DFT results

Formula  Space group  System  Functional  Remark  Result
TiNbO4  I-4m2  (100) surface, 5.9 Å film  DFT (PBE)  -  mean distance to the closest neighbouring atom 1.909 angstrom; slab thickness between the outermost nuclei 4.773 angstrom; separation of the closest pair of atoms 1.804 angstrom
HfGeO4  Cmmm  (010) surface, 13.4 Å film  HSE06@PBE  -  ionization energy 8.7 eV
GaAl2As3 (100) surface  Imm2  8.1 Å film  DFT (PBE)  -  surface energy σ 0.7 J/m²
ordered ZnS0.5Se0.5 (11-20) surface  P3m1  5.9 Å film  PBEsol+D3(BJ)  -  ionization energy 6.1 eV
Sc2AlN3 (010) surface  C2/c  4.6 Å film  DFT (PBEsol)  -  mean distance to the closest neighbouring atom 2.056 angstrom; slab thickness between the outermost nuclei 3.203 angstrom; separation of the closest pair of atoms 1.987 angstrom
thortveitite-type magnesium diarsenate (110) surface  -  5.1 Å film  DFT (PBEsol)  doubtful: the cells may differ in a second way, such as a distortion that only some of them made, so their differences needn't come from the stated change  ionization energy 7.7 eV
MoVS4  P-3m1  neutral sulfur-site vacancy (site 4 of 4), 48-atom cell  PBE+D3(BJ)  -  mean outward NN displacement Δr around the defect -0.020 angstrom; maximum atomic displacement in the host lattice 0.037 angstrom
TiWO5  Pmn21  (100) surface, 5.7 Å film  DFT (r2SCAN)  -  EA 5.3 eV